the oxygen interstitial (O_i) in the vicinity of the bixbyite In₂O₃(001)–amorphous Al₂O₃ interface (7.5 Å into the bixbyite In2O3 from interface 1, bonded to 1 In + 2 O at charge +2, bonded to 4 In at charge -2) was studied in r²SCAN (remark: one site in one model; shallow levels aren't counted; the defect moves or rebonds away from this site; its depth differs with its charge), where its most stable charge state for E_F at the bixbyite In₂O₃ VBM equals 0.00 e and its charge state of lowest formation energy with E_F at the CBM of In₂O₃ in the bixbyite structure equals -2 e.